Calculated properties

compound	symmetry	method	position of the ³T_2(³F) band of Ni²⁺ [eV]	Ni²⁺ ³T_1(F) absorption band energy [eV]	Ni²⁺ ³A_2 → ³T_1(P) transition energy [eV]
triclinic Y10Mg11In12O44	P-1, triclinic	NEVPT2	0.77	1.31	3.01
trigonal ZnRe2O8	P-3m1, trigonal	NEVPT2	0.88	1.50	3.17